Simulation summary

Crystal	Space group	System	Theory	Remark	Result
interstitial O in amorphous In-Ga-Zn oxide (In:Ga:Zn = 1:4:1)	-	at a site where it rests at charge 0 as a peroxide ion, with O bonded to Ga at 1.92 Å, Ga at 1.95 Å, and O bonded to Ga at 2.03 Å, Zn at 2.06 Å	HISS	a learned potential made the glass; not checked against measurements, and a related check on crystals missed; one site in one model	transition level below conduction band (0/-2) 1.37 eV; transition level above valence band (0/-2) 2.62 eV
gas-phase reaction Zn(OMe)2 + H2S → Zn(OMe)(SH) + MeOH	-	-	ωB97M-V//PBE0-D3(BJ)	not checked against measurements	reaction enthalpy at 298 K -64.3 kJ/mol; Gibbs energy of reaction at 298 K and 1 bar -69 kJ/mol; Gibbs energy of reaction at 500 K and 1 bar -73 kJ/mol; Gibbs energy of reaction at 700 K and 1 bar -77 kJ/mol
4H-SiC	-	P-vacancy pair (P_C–V_C), 4H, q = +2, S = 1/2, C(k)–C(k) sites, approx. C1 symmetry	HSE06	-	net spin on all the C atoms 0.31 electrons; net spin on all the P atoms 0.01 electrons; net spin on all the Si atoms 0.69 electrons
the gas-phase silylation BBr3 + SiH4 → BBr2SiH3 + HBr	-	-	PBE0-D3(BJ)//ωB97X-D3(BJ)	not checked against measurements	reaction enthalpy at 298 K 72.5 kJ/mol
WO3	#14	As on the W site (As_W)	r²SCAN	this charge state isn't settled	distance from the As atom to its nearest neighbour, O (charge +3) 1.67 Å; displacement of the As atom from the lattice site (charge +3) 0.63 Å; distance from the As atom to its nearest neighbour, O (charge +2) 1.69 Å; displacement of the As atom from the lattice site (charge +2) 0.76 Å; distance from the As atom to its nearest neighbour, O (charge -1) 1.74 Å; displacement of the As atom from the lattice site (charge -1) 0.04 Å
Sb in place of one Si atom 0.6 Å below the Ni-terminated δ-Ni2Si(100) surface	-	axes b < a < c, Sb relaxes off the site	rev-vdW-DF2	this method missed its lab check on pure metals; the clean slab may be magnetic	substitution energy (Sb taken from gaseous SbH3 minus 3/2 H2, Si returned to solid Si) -1.52 eV
first intermediate in the aqueous cleavage of the Hf-O bond of Hf(OH)3-OHf(OH)3 (a cluster model of HfO2) by HO2⁻ (keeping its O-O bond)	-	3 further explicit waters, etchant at 1 mol/L, a path on which the metal first binds the new group; at this point: with the bond whole and a new group other than water on the metal	B3LYP-D4/C-PCM	-	Hf-O distance (bond to the leaving group) 2.199 Å
bixbyite In2O3	#206	Pt interstitial (Pt_i)	DD-RSH-CAM + a hydrogenic model with r2SCAN's band mass	a lower state may be missing; spin-orbit coupling matters here, and is left out; less sure for a partly filled d or f shell; the host's gap may be too wide; this method missed its lab check	transition level above valence band (+2/+1) 3.58 eV; transition level below conduction band (+2/+1) 0.10 eV; transition level above valence band (+1/0) 3.65 eV; transition level below conduction band (+1/0) 0.03 eV
amorphous In-Ga-Zn oxide (In:Ga:Zn = 1:3:6)	-	O atom (bonded to 3 Zn; to 4 Zn without the defect; 1.90 Å from the defect) at interstitial H (charge +1; as a hydroxyl; nearest metals Zn at 2.4 Å, Zn at 2.5 Å, Zn at 2.6 Å, Zn at 2.8 Å and Zn at 2.9 Å)	r²SCAN	not checked against measurements; a learned potential made the glass; includes a lasting rearrangement of the glass; without the cell's charged background, about 0.2 eV higher per unit of positive charge; with the core hole its sign may differ	initial-state O 1s binding-energy shift (relative to its element's mean in the defect-free film) -0.30 eV; initial-state O 1s binding-energy shift (relative to the same atom without the defect) -0.40 eV
wurtzite AlN with 25% Y on the cation sublattice	-	fully relaxed, single Al36Y12N48 SQS, single domain	r²SCAN	not checked against measurements	elastic constant C11 286 GPa; elastic constant C12 132 GPa; elastic constant C13 117 GPa; elastic constant C33 262 GPa; elastic constant C44 87 GPa
gas-phase dissociative ionization e⁻ + MgEt2 → MgEt⁺ + C2H5 + 2 e⁻	-	-	ωB97M-V//ωB97X-D3(BJ)	not checked against measurements	thermochemical threshold energy at 0 K 8.77 eV
decomposition of chemisorbed or physisorbed CH3OH to surface-bound CH2OH and H on Co/Si-terminated CoSi2(110)	-	-	RPBE//rev-vdW-DF2	-	activation barrier from the adsorbed reactant 1.39 eV; energy of the transition state relative to the gas-phase reactant 1.21 eV
bare tetragonal SrTiO3(001), TiO2-ended	-	etch step CF4(g) → CF2 (on 1 O) + 2 F (each on 1 Ti) (CF4 breaking its C-F bond), 1.21 nm² cell	r2SCAN+rVV10	not checked against measurements	activation barrier (from the adsorbed state) 2.03 eV; transition-state energy (relative to the separated reactants) 1.68 eV; reverse barrier 3.86 eV; overall barrier (largest rise from any state to a later one) 2.03 eV
surface reaction CH3NH2(ads) → CH3NH(ads) + H(ads) on ScSi(010) with mixed Sc/Si termination (c < a < b)	-	-	optB88-vdW//rev-vdW-DF2	not checked against measurements; the program warned about an electronic state	reaction energy (each species adsorbed separately) -0.67 eV
Ir2Al9	#14	relaxed using the r2SCAN functional, a the shortest axis and c the longest	LAK + Boltzmann transport with a constant relaxation time	the same calculation in r2SCAN missed its lab check on Hall coefficients for a constant mean free path; a component's sign depends on the scattering that is assumed	ordinary weak-field Hall coefficient at 295 K (negative if electron-like) (averaged over directions) 0.833 ×10⁻¹⁰ m³/C
amorphous InGaZnO4 generated with a cooling rate of 270 K/ps	-	In atom (neighbours O at 2.00, 2.12, 2.13 and 2.18 Å; H at 1.93 Å; nearest metal Ga at 3.08 Å; 1.93 Å from the defect) at an O vacancy holding one H (charge 0; as H on metal; the missing O was bonded to 2 In and 1 Zn; nearest metals In at 1.8 Å, In at 2.0 Å, In at 2.6 Å, Ga at 3.2 Å and Ga at 3.3 Å)	HSE06 on r2SCAN geometries	not checked against measurements; a learned potential made the glass; this method's Ga and In couplings were 30 to 70% too small in two measured radicals; the isotropic part lacks core polarization; this form is never the stable one in HSE06	isotropic ¹¹⁵In hyperfine coupling 152 MHz; principal ¹¹⁵In hyperfine value (smallest in size) 143 MHz; principal ¹¹⁵In hyperfine value (middle in size) 144 MHz; principal ¹¹⁵In hyperfine value (largest in size) 170 MHz
reaction Al(CH3CH(CH3)O)(N(CH3)2)2* → Al(N(CH3)2)2* + CH3CH(CH3)O* on Al-terminated Al3Ti(110)	-	-	r2SCAN+rVV10//rev-vdW-DF2	the same calculation in rev-vdW-DF2 missed its lab check	activation barrier from the adsorbed reactant 0.79 eV; energy of the transition state relative to the gas-phase reactant -2.44 eV
a 5-layer stack of WS2 in AbA BaB AcA CaC AcA stacking	-	sites lettered from the bottom, anions in capitals	rev-vdW-DF2 with spin-orbit coupling	not checked against measurements	conduction band minimum relative to the vacuum above (at 0.53 of the way from Γ to K) -4.403 eV; share of the conduction band minimum on layer 1 from the bottom 10 %; share of the conduction band minimum on layer 2 from the bottom 46 %; share of the conduction band minimum on layer 3 from the bottom 31 %; share of the conduction band minimum on layer 4 from the bottom 8 %; share of the conduction band minimum on layer 5 from the bottom 4 %
MFM capacitor at V = 0 (film: Pca21 Hf0.5Zr0.5O2 (111), both electrodes: Ru (0001))	-	6 cation planes thick, ordered alloy, hcp Ru strained to fit the film, abrupt single-domain model, polarization counted from cubic fluorite, with 1/4 O added for each outermost cation at its top interface, at the top electrode	TASK on r2SCAN+rVV10 geometries	the same calculation in r2SCAN+rVV10 missed its lab check; includes any change in the interface's bonding	change in the electron barrier on polarization switching (pointing away from the electrode minus toward it) -0.08 eV
gaseous AlCl2(Me-amd)	-	name: dichloro(N,N'-dimethylacetamidinato)aluminium	binary-encounter-Bethe (BEB) theory on Hartree-Fock orbitals with an ωB97M-V threshold	not checked against measurements	electron-impact ionization rate coefficient (Maxwellian electrons, kT = 2 eV) 4.7e-16 m³/s; electron-impact ionization rate coefficient (Maxwellian electrons, kT = 3 eV) 3.9e-15 m³/s; electron-impact ionization rate coefficient (Maxwellian electrons, kT = 5 eV) 2.6e-14 m³/s; electron-impact ionization rate coefficient (Maxwellian electrons, kT = 10 eV) 1.4e-13 m³/s
Ti-substituted Al0.75Sc0.25N in the rocksalt structure (cation-site occupancy: 18.8% Ti, 6.25% compensating vacancies)	-	zero stress, one Al24Sc12Ti9N48 special quasirandom structure (SQS)	r2SCAN+rVV10	the same calculation in HSE06 missed its lab check	calculated band gap (counting any defect levels) 1.11 eV
In-Ga-Zn oxide (amorphous, 5:1:6 metal atomic ratio)	-	O vacancy holding two H (charge +1; as two H on metals; the missing O was bonded to 2 In and 1 Ga; nearest metals Ga at 1.7 Å, In at 2.1 Å, Zn at 3.1 Å, In at 3.3 Å and Zn at 3.3 Å)	r²SCAN	not checked against measurements; a learned potential made the glass; the structure isn't a minimum in HSE06; this form is never the stable one in HSE06	standard deviation of the whole ESR pattern from In, Ga and H hyperfine splittings 18.0 mT; standard deviation of the whole ESR pattern from In, Ga and H hyperfine splittings (without the nucleus that adds most) 8.5 mT; participation ratio of the spin (as a share of a cell of about 160 atoms) 0.036
gas-phase reaction Ta(NtBu)(OiPr)3 → Ta(NtBu)H(OiPr)2 + Me2CO	-	-	ωB97M(2)//PBE0-D3(BJ)	not checked against measurements	reaction enthalpy at 298 K 198.0 kJ/mol
gaseous SnF(OH)3⁻	-	doublet, anion of: fluorotrihydroxotin	ωB97X-D3(BJ)	-	largest O-Sn-O angle 109 degrees